DFT results

YRh2P2 (P4/nmm)
functional: PBEsol+DMFT
maximum dynamically screened moment of a d shell in the paramagnetic state: 0.095 μ_B
largest instantaneous d-electron local moment: 1.210 μ_B
quasi-particle mass in units of the bare band mass: 1.069